Compound, Symmetry, System, Theory, Remark, Result
"TiN(111), with a full layer of O in the places of the next N, and H on one O in three", -, "Hf atom (in C6H18HfN3; bonded to 3 N, and to O of the surface) of the adsorbed product of the step O-H* + Hf(NMe2)4 → O-Hf(NMe2)3* + HNMe2, coverage 1.08 per nm²", r2SCAN ΔSCF on r2SCAN+rVV10 geometries, not checked against measurements; an idealized termination; the product may have lower forms; less sure for a transition metal in a compound, "initial-state part of the Hf 4f7/2 shift (relative to Hf bonded to 4 N in gaseous Hf(NMe2)4, after adding the adsorbate-free surface's work function) 0.72 eV"
amorphous InGaZnO4 of low density (4.75 g/cm³), -, "O atom (bonded to 1 In, 1 Ga and 1 Zn; 3.79 Å from the defect) at an O vacancy (charge 0; the missing O was bonded to 2 In, 1 Ga and 1 Zn; nearest metals Ga at 2.0 Å, Zn at 2.5 Å, In at 2.6 Å, In at 2.9 Å and Zn at 3.3 Å)", DFT-r2SCAN, such values missed their lab check; a learned potential made the glass, quadrupole coupling C_Q of ¹⁷O 5.39 MHz; field-gradient asymmetry η 0.18
amorphous Al2O3 with 7.2 OH per nm², -, "reaction [C4H4N]* + MoO2Cl2 → Cl* + [C4H4N]MoO2Cl at a full inhibitor layer of pyrrole (bound by pyrrole + OH* → C4H4N* + H2O; 2.7 per nm²), less one molecule per cell,, 1.11 nm² cell", HSE06-D3(BJ)//r2SCAN+rVV10, not checked against measurements; one patch of a glass that a learned potential made; the slab has a lower form, reaction energy (from the separated reactants to the adsorbed products) 0.08 eV; reaction energy (from the separated reactants to the separated products) 0.44 eV
bilayer of a-HfO₂ on top of a-SiO₂, -, Hf atom (bonded to 6 O at 1.97 to 2.73 Å; 2.1 Å from the defect's centre; 4.8 Å into the amorphous HfO2 from the interface) at an O vacancy (charge +1; spin moment 1 μB; 5.5 Å into the amorphous HfO2 from the interface) in a stack, PBEsol ΔSCF on HSE06 geometries, atoms' shifts narrowly missed their lab check; one small model of the interface; the frozen core made Hf's shifts 21% too large in test molecules, initial-state part of the Hf 4f shift (relative to the mean line inside the amorphous HfO2 without the defect) -0.14 eV; final-state (screening) part of the Hf 4f shift (relative to the mean line inside the amorphous HfO2 without the defect) -0.33 eV
clean Ru(0001), -, "reaction Mo(cht)(CO)3 → C10H7MoO3* + H* (by C-H scission; Mo(cht)(CO)3 = tricarbonyl(cycloheptatriene)molybdenum), surface cell area 1.01 nm²", RPBE//r2SCAN+rVV10, r2SCAN+rVV10 missed its lab check on barriers; the adsorbed molecule has a nearly broken bond, activation barrier (from the adsorbed state) 0.82 eV
alpha-quartz silica, -, "nitrogen incorporated on the oxygen sublattice neighboring phosphorus incorporated on the silicon sublattice, charge +1, spin 1/2, about C1 symmetry, nucleus: O with 1 P at 1.53 Å and 1 Si at 1.67 Å, 2.52 Å from the atom with the most spin", DFT-HSE06, -, net p spin on the atom (in its PAW sphere) 0.034 electrons
reaction Co(tmeda)Cl2(g) + 3/2 Si2H6(g) → CoSi2(s) + tmeda(g) + SiCl2(g) + 9/2 H2(g), -, tmeda: tetramethylethylenediamine, ωB97M(2) with measured sublimation enthalpies and rev-vdW-DF2's formation energy of the solid, the same calculation in ωB97M-V missed its lab check, reaction enthalpy at 298 K -0.56 eV
(0001) surface of β-Si₃N₄ with 6.0 OH and 6.0 NH groups per square nanometre, -, "tetrakis(dimethylamido)hafnium adsorbed on a full inhibitor layer of bis(dimethylamino)dimethylsilane (bound by SiMe2(NMe2)2 + H* → SiC4H12N* + C2H7N; 2.0 per nm²), lateral cell area 1.50 nm², under 10 Pa of gas", transition-state theory on ωB97M-V//r2SCAN+rVV10, not checked against measurements; the slab has a lower form; with estimated vibrations, "log10 of the equilibrium fractional coverage by the intact molecule, ignoring reactions (250 °C) -9.9"
MoHCl₄* → MoCl₄* + H* on Mo(110), -, -, harmonic transition-state theory on r2SCAN+rVV10//rev-vdW-DF2, the same calculation in rev-vdW-DF2 missed its lab check on barriers; the saddle is mainly another motion than the bond's breaking, "log10 of the forward rate constant in s⁻¹ (200 °C) 7.0; log10 of the forward rate constant in s⁻¹ (300 °C) 7.9; log10 of the forward rate constant in s⁻¹ (400 °C) 8.5; log10 of the backward rate constant in s⁻¹ (300 °C, per site at unit coverages) -2.2"
the reaction SiCl2N(C(CH3)(NCH3))(CH3)* → SiClN(C(CH3)(NCH3))(CH3)* + Cl* on Co/Si-terminated CoSi(100), -, -, r2SCAN+rVV10//rev-vdW-DF2, the same calculation in rev-vdW-DF2 missed its lab check; the slab's lower magnetic state isn't used, activation barrier from the adsorbed reactant 0.77 eV
diamond cubic Si, Fd-3m, "Pt on Si's site next to interstitial F, charge 0, spin 1/2, about Cs symmetry, nucleus: Pt with 4 Si at 2.25 to 2.35 Å, part of the defect and with the most spin", r2SCAN on HSE06 geometries, "transition-metal guests' couplings missed their lab check; sensitive to the k-mesh; the orbital term is left out, and may be large; in a test radical the isotropic part was over 25% off the all-electron value", axial ¹⁹⁵Pt hyperfine coupling b (A∥ = a + 2b) 262 MHz
Ir, Fm-3m, "P trapped at a vacancy, vacancies in equilibrium, under 1 bar of P2, if no compound forms", PBEsol on rescaled r2SCAN geometries, not checked against measurements, log10 of the solubility in P atoms per host atom (100 °C) -2.0; log10 of the solubility in P atoms per host atom (400 °C) -2.4; log10 of the solubility in P atoms per host atom (800 °C) -2.6
amorphous oxide of In and Ga in the atomic ratio 1:2, -, "O atom (bonded to 1 In and 2 Ga; 3.71 Å from the defect) at an O vacancy (charge 0; the missing O was bonded to 1 In and 2 Ga; nearest metals Ga at 1.4 Å, Ga at 2.0 Å, In at 2.1 Å, Ga at 3.4 Å and Ga at 3.4 Å)", LAK on r2SCAN geometries, such values missed their lab check; a learned potential made the glass, quadrupole coupling C_Q of ¹⁷O -4.51 MHz
the reaction CH3NH* → CH3N* + H* on Si/Ti-terminated Ti5Si3(0001), -, -, harmonic transition-state theory on r2SCAN+rVV10//rev-vdW-DF2, "the same calculation in rev-vdW-DF2 missed its lab check on barriers; run without spin, with rev-vdW-DF2's change with spin added; the program warned about an electronic state", "log10 of the forward rate constant in s⁻¹ (200 °C) 10.6; log10 of the forward rate constant in s⁻¹ (300 °C) 11.0; log10 of the forward rate constant in s⁻¹ (400 °C) 11.3; log10 of the backward rate constant in s⁻¹ (300 °C, per site at unit coverages) -7.2"
gas-phase dissociative ionization e⁻ + AlCl(OSiMe3) → Al(OSiMe3)⁺ + Cl + 2 e⁻, -, -, CCSD(T)//ωB97X-D3(BJ), not checked against measurements, thermochemical threshold energy at 0 K 11.54 eV
bismuth-doped SiGe (F-43m) with a dopant concentration of 7.3×10²⁰ atoms/cm³ (3.12% of the germanium replaced), -, "ordered alloy, neutral dopants in a periodic supercell, undoped r2SCAN lattice parameters, without SOC", HSE06 on r2SCAN geometries, not checked against measurements, "band velocity relative to the undoped band's (corrected for the array's band folding, at the Fermi surface) 1.04; spectral weight kept by the unfolded band (at the Fermi surface) 71 %; share of the band on Bi (at the Fermi surface) 7.8 %; share of the band on the replaced atom before doping (at the Fermi surface) 1.7 %"
gas-phase reaction HF + cyclo[OSiH2OSiH2] → HOSiH2OSiH2F, -, second reactant: a molecular model of a siloxane ring of two Si; surface modeled: silica, transition-state theory with Eckart tunneling on PW6B95-D3(BJ)//ωB97X-D3(BJ), not checked against measurements, "log10 of the rate constant in cm³ molecule⁻¹ s⁻¹ (100 °C, high-pressure limit) -16.3; log10 of the rate constant in cm³ molecule⁻¹ s⁻¹ (200 °C, high-pressure limit) -15.6; log10 of the rate constant in cm³ molecule⁻¹ s⁻¹ (300 °C, high-pressure limit) -15.0; log10 of the rate constant in cm³ molecule⁻¹ s⁻¹ (400 °C, high-pressure limit) -14.6"
hydroxylated m-HfO₂(1̄11) slab with 2.3 singly coordinated and 2.3 bridge-bonded OH groups per nm² of surface, -, "surface O atom (bonded to 3 Hf, and to Hf of the adsorbate; 1.3 Å below the adsorbate-free surface's top heavy atom) beside the adsorbed product of the step O-Hf(NEtMe)3* + H2O → O-Hf(NEtMe)2(OH)* + HNEtMe (earlier: Hf(NEtMe)4 binds at O-H and loses NEtMe as HNEtMe), surface coverage 0.76 nm⁻²", PBEsol ΔSCF on r2SCAN+rVV10 geometries, "its lab check passed, but had no case like this; the product may have lower forms", "core-level O 1s binding energy (from the vacuum level of the adsorbate-free surface, calibrated to one measured line) 535.27 eV; core-level O 1s binding-energy shift (relative to the substrate's own line) -0.07 eV"
surface reaction cyclo[CCHCHCHCH](a) → CHCHCHCHC(a) on the Rh(111) facet, -, -, RPBE//rev-vdW-DF2, not checked against measurements, reaction energy (each species adsorbed separately) -0.50 eV
complexation of aqueous [Si(C₆H₅O₂)(OH)₃] by C₆H₆O₂ to form [Si(C₆H₅O₂)₂(OH)₂] with loss of H₂O, -, "ligand, in any protonation state: catecholate", r2SCAN-D4/SMD//B3LYP-D4 with 12 explicit outer waters, "not checked against measurements, and ωB97M-V/SMD's mean absolute error on binding constants is 1.8 log units", log10 of the equilibrium constant at 25 °C -3.7
the aqueous cleavage of the Si-Si bond of Si(OH)3-SiH3 (a cluster model of silicon) by OH⁻, -, "1 further explicit water, etchant at 1 mol/L, associative path", ωB97M-V/SMD//B3LYP-D4, "this method missed its lab check; with so few waters the separated reactants lie too high, so the etchant seems too reactive", "Gibbs energy barrier at 25 °C (largest rise from the reactants or any minimum reached first) 45.9 kJ/mol; log10 of the Eyring rate per bond in s⁻¹ (25 °C, 1 mol/L of etchant) 4.8"
single gas-phase pair of neutral Ar and Cd atoms, -, "lowest state identified, negative values mean the cadmium end is negative", scalar-relativistic r2SCAN, -, dipole moment (0.25 Å apart) -0.36 D; dipole moment (0.3 Å apart) -1.59 D; dipole moment (0.35 Å apart) -2.28 D; dipole moment (0.4 Å apart) -3.90 D; dipole moment (0.5 Å apart) -3.01 D; dipole moment (0.6 Å apart) -3.28 D
bare (101̄0) face of hexagonal wurtzite ZnO, -, "ligand transfer O* + MoF6 → O-MoF5* + F*, which hands F to a top Zn atom (originally bonded to 3 O), 1.34 nm² supercell", r2SCAN+rVV10, -, length of the new F-Zn bond in the product 2.07 Å; length of the new Mo-O bond in the product 1.80 Å